[PBE+D3(BJ)] MoSSe in #186, -0.8% uniaxial strain along [1-100]: direction-averaged hole mass m_h (harmonic mean) = 0.813 m_e, strain energy per atom = 0.795 meV atom⁻¹, stress along the uniaxial loading direction (positive for tension) = -1.604 GPa
[PET-OMat-S (machine-learned potential)] ordered InP0.6As0.4 in #160: elastic stiffness constant C44 = 25.46 GPa, Poisson's ratio (Hill) = 0.269, H_V (empirical estimate) = 4.384 GPa, polycrystalline P-wave velocity = 4.334 km s⁻¹, v_t (polycrystal) = 2.435 km s⁻¹, Debye temperature from elastic constants = 266.6 K